crystal; space group; case; functional; mean atomic volume [A^3/atom]
VTlF₈; Amm2, #38; uniaxial strain ε = +2% along [001]; r2SCAN; 13.4